{"formula": "thin Ti layer, melted and quenched, on top of an fcc-Rh(100) surface", "case": "layer coverage 26 nm⁻², mean over 2 configurations, surface supercell area 116 Å²", "xc": "DFT (r2SCAN)", "remark": "a learned potential made the layer; the samples are probably one ordered structure", "mean Rh–Ti bond distance across the interface between added atoms and substrate [Å]": 2.69}